First-principles data

* clean Ru(0001) surface, reaction [C8H17S]* + Ru(EtCp)2 → EtCp* + [C8H17S]Ru(EtCp) (Ru(EtCp)2 = bis(ethylcyclopentadienyl)ruthenium) at a full inhibitor layer of 1-octanethiol (bound by OctSH → C8H17S* + ½ H2; 5.7 per nm²), less one molecule per cell,, 1.57 nm² cell, gas at 10 Pa: transition-state theory on rev-vdW-DF2//r²SCAN+rVV10 (remark: not checked against measurements; a higher saddle may lie on the way; an inhibitor lifts off the surface, over an unknown barrier; from a constrained structure, not a true saddle; includes a rearrangement of the surface; the reference layer relaxed to a lower form; the top may be a constrained point on the way into the layer; with estimated vibrations) log10 of the net rate per site in s⁻¹ at 150 °C, ignoring competing reactions -34.0, log10 of the net rate per site in s⁻¹ at 250 °C, ignoring competing reactions -27.8, log10 of the net rate per site in s⁻¹ at 350 °C, ignoring competing reactions -23.6
* amorphous HfO$_{2}$ with 6.7 OH/nm², reaction GaCl3 → GaCl2* + Cl* at a full inhibitor layer of (dimethylamino)trimethylsilane (bound by SiMe3(NMe2) + H* → SiC3H9* + C2H7N; 2.5 per nm²), 1.19 nm² cell, gas at 10 Pa: transition-state theory on ωB97M-V//r²SCAN+rVV10 (remark: not checked against measurements; one patch of a glass that a learned potential made; with estimated vibrations) log10 of the rate constant from the adsorbed state in s⁻¹ at 250 °C 1.0
* alpha-cristobalite SiO$_{2}$(101) with 4.9 surface hydroxyls per nm² present as single silanols, reaction O-H* + HfCp(NMe2)3 → O-Hf(C5H5)(NMe2)2* + HNMe2 (HfCp(NMe2)3 = (cyclopentadienyl)tris(dimethylamido)hafnium), 1.63 nm² cell: ωB97M-V//r²SCAN+rVV10 (remark: r2SCAN+rVV10 missed its lab check on barriers; a lower path may exist) activation barrier from the adsorbed state 0.15 eV, energy of the transition state with respect to the separated reactants -0.98 eV
* clean Cu(111) surface, tetrakis(dimethylamido)hafnium adsorbed on a full inhibitor layer of 1,3-diisopropylimidazol-2-ylidene (bound by IiPr → IiPr*; 1.3 per nm²), 1.48 nm² cell: optB88-vdW//r²SCAN+rVV10 (remark: not checked against measurements) molecular adsorption energy, E(surface + molecule) − E(surface) − E(molecule) -1.14 eV
* (110)-oriented W with a (2×1) superstructure of O in threefold hollows (one O per two surface W atoms), MoCl5 adsorbed on a full inhibitor layer of butanethiol (bound by BuSH → C4H9S* + ½ H2; 5.3 per nm²), less one molecule per cell,, 1.70 nm² cell: r²SCAN+rVV10 (remark: not checked against measurements; the adsorbed precursor is ionized, so this holds only at about one per cell; the reference layer relaxed to a lower form) molecular adsorption energy, E(surface + molecule) − E(surface) − E(molecule) -1.87 eV
* bare TiN(100) slab, reaction [C4H7O2]* + MoO2Cl2 → Cl* + [C4H7O2]MoO2Cl* at a full inhibitor layer of butanoic acid (bound by nPrCOOH → C4H7O2* + ½ H2; 5.6 per nm²), less one molecule per cell,, 1.78 nm² cell, gas at 10 Pa: transition-state theory on optB88-vdW//r²SCAN+rVV10 (remark: not checked against measurements; from a constrained structure, not a true saddle; in the adsorbed product the ligand only bridges to the surface; no saddle was found; the adsorbed precursor is ionized, so this holds only at about one per cell; the product can fall back, so it assumes a further step that takes 1 s; with estimated vibrations) log10 of the net rate per site in s⁻¹ at 250 °C, ignoring competing reactions 1.9, log10 of the net rate per site in s⁻¹ at 400 °C, ignoring competing reactions -1.9, log10 of the net rate per site in s⁻¹ at 550 °C, ignoring competing reactions -4.3